Calculated properties

DFT (r2SCAN) gives Mg(O2)2 (magnesium superoxide) [P42212] a magnetic moment of 0.00 μB per atom.